Calculated properties

| Compound | Case | Method | Remark | Core-level Cu 2p3/2 binding energy (from the Fermi level, calibrated to one measured line) [eV] | Core-level Cu 2p3/2 binding-energy shift (relative to the substrate's own line) [eV] | Initial-state part of the Cu 2p3/2 shift (relative to the substrate's own line) [eV] | Final-state (screening) part of the Cu 2p3/2 shift (relative to the substrate's own line) [eV] |
|---|---|---|---|---|---|---|---|
| clean Cu(111) | surface Cu atom (bonded to 9 Cu, and to O of the adsorbate; 0.1 Å above the adsorbate-free surface's top heavy atom) beside intact adsorbed MeSO3H, coverage = 1.14/nm2 | r²SCAN ΔSCF on r²SCAN+rVV10 geometries | its lab check passed, but had no case like this | 932.42 | -0.38 | -0.39 | 0.01 |